crystal, symmetry, case, method, remark, specific surface energy [J/m²]
MnPd2Ga(100) surface, "I4/mmm, #139", 7.9 Å film, DFT (PBEsol), -, 1.72
VMo6, R-3m, "(10-11) surface, 3.7 Å film", r²SCAN+rVV10, -, 3.53
RuPtO4(010) surface, "P21/c, #14", 9.0 Å film, MACE-MPA-0 (machine-learned potential), -, 1.23
ScVSb(001) surface, "Pnma, #62", 12.6 Å film, DFT (PBEsol), -, 1.72
hexagonal UPt3(0001) surface, -, 9.9 Å film, PET-OMat-S (machine-learned potential), -, 1.20
Au4Zn, R-3m, "(10-11) surface, 7.5 Å film", hybrid DFT (HSE06), doubtful: it includes the strain energy of another functional's geometry, 0.87
BaGaSbF(100) surface, "P4/nmm, #129", 9.6 Å film, TM, doubtful: it includes the strain energy of another functional's geometry, 0.46
CaMgNi2In4(010) surface, "Amm2, #38", 10.5 Å film, DFT (r2SCAN), -, 1.06
RuRh2Co2Al5, Cm, "(010) surface, 6.2 Å film", PET-OMat-S (machine-learned potential), -, 2.05
CrMoAs2(010) surface, "Pmc21, #26", 18.7 Å film, DFT (PBEsol), -, 2.53
CrMoCN(11-20) surface, "P-3m1, #164", 5.5 Å film, r²SCAN+rVV10, doubtful: it includes the strain energy of another functional's geometry, 3.12
CaHSBr(11-20) surface, "P63mc, #186", 4.3 Å film, PET-OMAD-S (machine-learned potential), -, 0.26
Li2CaAg2P2(10-11) surface, "R-3m, #166", 7.3 Å film, DFT (r2SCAN), -, 0.93
CaC2-type YC2(001) surface, -, 6.1 Å film, r²SCAN+rVV10, -, 1.28
In2Ga3AsSb4(11-20) surface, "R3m, #160", 4.4 Å film, DFT (LDA), doubtful: it includes the strain energy of another functional's geometry, 0.52
Cs2TeCl4Br2(100) surface, "I4/mmm, #139", 11.3 Å film, hybrid DFT (HSE06), -, 0.07
Sr2Nb2O7(110) surface, "C2/m, #12", 16.9 Å film, r²SCAN+D3(BJ), -, 0.72
CaYRh4Sn2(11-20) surface, "P-6m2, #187", 8.9 Å film, HSE12, doubtful: it includes the strain energy of another functional's geometry, 1.33
La2Pd6B, P-3m1, "(0001) surface, 5.3 Å film", DFT (PBEsol), -, 0.91
D023 ZrAl3(100) surface, "I4/mmm, #139", 10.0 Å film, DFT (LDA), doubtful: it includes the strain energy of another functional's geometry, 1.95
CeSbTe(101) surface, "P4/nmm, #129", 7.8 Å film, DFT (r2SCAN), -, 0.57
Ba4PdCuZn2(11-20) surface, "P-6m2, #187", 8.9 Å film, hybrid DFT (HSE06), doubtful: it includes the strain energy of another functional's geometry, 0.45
CaRuB(100) surface, "P4/nmm, #129", 9.9 Å film, DFT (PBEsol), -, 1.46
BaMn2Ge2, I4/mmm, "(101) surface, 11.5 Å film", SevenNet-0 (machine-learned potential), -, 0.69